First-principles data

Q: What does DFT (r2SCAN) give for an In atom (bonded to 5 O; 2.80 Å from the defect) at an O vacancy holding one H (charge +1; as H on metal; the missing O was bonded to 1 In and 2 Zn; nearest metals Zn at 1.9 Å, Zn at 1.9 Å, In at 2.8 Å, Ga at 3.2 Å and Ga at 3.4 Å) in amorphous 1:1:2 indium-gallium-zinc oxide (remark: not checked against measurements; a learned potential made the glass; without the cell's charged background, about 0.2 eV higher per unit of positive charge; with the core hole its sign may differ)?
A: The In 1s XPS binding energy shift (initial-state approximation) referenced to the mean of all In sites in the defect-free film is 0.36 eV and the initial-state In 1s core-level binding energy shift relative to the same atom in the defect-free structure is 0.27 eV.

Q: What does DFT (r2SCAN) give for an In atom (bonded to 5 O; to 6 O without the defect; 3.92 Å from the defect) at an O vacancy holding one H (charge -1; as H on metal; the missing O was bonded to 4 In; nearest metals In at 1.9 Å, In at 2.0 Å, In at 2.3 Å, In at 2.9 Å and Zn at 3.7 Å) in amorphous ternary oxide containing indium and zinc in a mole ratio of 5 to 1 (remark: not checked against measurements; a learned potential made the glass; it may ionize in a larger cell; metals trap two of the electrons, and in HSE06 such forms are almost never as stable as charge +1; without the cell's charged background, about 0.2 eV higher per unit of positive charge; with the core hole its sign may differ)?
A: The In 1s XPS binding energy shift (initial-state approximation) referenced to the mean of all In sites in the defect-free film is 0.05 eV and the initial-state In 1s core-level binding energy shift relative to the same atom in the defect-free structure is 0.11 eV.

Q: What does DFT (r2SCAN) give for an In atom (neighbours O at 2.09, 2.14, 2.18, 2.19, 2.20 and 2.39 Å; nearest metal Zn at 2.95 Å) in amorphous 2:1:3 indium-gallium-zinc oxide (defect-free, quenched sample 5) (remark: not checked against measurements; a learned potential made the glass)?
A: The In 1s XPS binding energy shift (initial-state approximation) referenced to the mean of all In sites in the defect-free film is -0.05 eV.

Task: estimate the DFT (r2SCAN) result for an In atom (bonded to 6 O; 2.93 Å from the defect) at interstitial H (charge -1; as H on metal; nearest metals Zn at 1.6 Å, Zn at 1.6 Å, In at 2.9 Å, In at 2.9 Å and In at 3.2 Å) in amorphous In-Zn oxide (In:Zn = 1:1) (remark: not checked against measurements; a learned potential made the glass; usually not the lowest form at this charge; includes a lasting rearrangement of the glass; without the cell's charged background, about 0.2 eV higher per unit of positive charge; with the core hole its sign may differ).
Answer: In 1s XPS binding energy shift (initial-state approximation) referenced to the mean of all In sites in the defect-free film 0.06 eV and initial-state In 1s core-level binding energy shift relative to the same atom in the defect-free structure 0.08 eV

Q: What does DFT (r2SCAN) give for an In atom (bonded to 6 O; 2.68 Å from the defect) at an O vacancy holding two H (charge +2; as one H on metal and a hydroxyl; the missing O was bonded to 1 In, 2 Ga and 1 Zn; nearest metals Ga at 1.7 Å, Zn at 2.0 Å, In at 2.2 Å, Ga at 2.9 Å and In at 3.8 Å) in amorphous 2:1:1 indium-gallium-zinc oxide (remark: not checked against measurements; a learned potential made the glass; without the cell's charged background, about 0.2 eV higher per unit of positive charge; with the core hole its sign may differ)?
A: The In 1s XPS binding energy shift (initial-state approximation) referenced to the mean of all In sites in the defect-free film is 0.32 eV and the initial-state In 1s core-level binding energy shift relative to the same atom in the defect-free structure is 0.02 eV.

Q: What does DFT (r2SCAN) give for an In atom (bonded to 5 O; 3.76 Å from the defect) at an O vacancy holding one H (charge +1; as H on metal; the missing O was bonded to 2 In and 2 Zn; nearest metals Zn at 1.8 Å, Zn at 2.0 Å, In at 2.1 Å, In at 3.0 Å and In at 3.7 Å) in amorphous ternary oxide containing indium and zinc in a mole ratio of 2 to 1 (remark: not checked against measurements; a learned potential made the glass; includes a lasting rearrangement of the glass; without the cell's charged background, about 0.2 eV higher per unit of positive charge; with the core hole its sign may differ)?
A: The In 1s XPS binding energy shift (initial-state approximation) referenced to the mean of all In sites in the defect-free film is 0.40 eV and the initial-state In 1s core-level binding energy shift relative to the same atom in the defect-free structure is 0.30 eV.

Q: What does DFT (r2SCAN) give for an In atom (with a share of the trapped electrons; neighbours O at 2.14, 2.16, 2.17 and 2.22 Å; nearest metal In at 2.93 Å; 1.98 Å from the defect) at an O vacancy (charge 0; the missing O was bonded to 2 In and 1 Zn; nearest metals In at 2.0 Å, In at 2.1 Å, Zn at 2.6 Å, Zn at 2.8 Å and Zn at 3.4 Å) in amorphous ternary oxide containing indium and zinc in a mole ratio of 1 to 3 (remark: not checked against measurements; a learned potential made the glass; it may ionize in a larger cell; with the core hole its sign may differ)?
A: The In 1s XPS binding energy shift (initial-state approximation) referenced to the mean of all In sites in the defect-free film is 0.28 eV and the initial-state In 1s core-level binding energy shift relative to the same atom in the defect-free structure is 0.39 eV.

Task: estimate the DFT (r2SCAN) result for an In atom (neighbours O at 2.05, 2.15, 2.33, 2.40 and 2.52 Å; H at 1.77 Å; nearest metal Zn at 3.18 Å; 1.77 Å from the defect) at an O vacancy holding one H (charge -1; as H on metal; the missing O was bonded to 2 In, 1 Ga and 1 Zn; nearest metals Zn at 2.0 Å, In at 2.2 Å, In at 2.3 Å, Ga at 2.5 Å and Ga at 3.3 Å) in amorphous 4:1:1 indium-gallium-zinc oxide (remark: not checked against measurements; a learned potential made the glass; it may ionize in a larger cell; metals trap two of the electrons, and in HSE06 such forms are almost never as stable as charge +1; without the cell's charged background, about 0.2 eV higher per unit of positive charge; with the core hole its sign may differ).
Answer: In 1s XPS binding energy shift (initial-state approximation) referenced to the mean of all In sites in the defect-free film -0.08 eV and initial-state In 1s core-level binding energy shift relative to the same atom in the defect-free structure -0.21 eV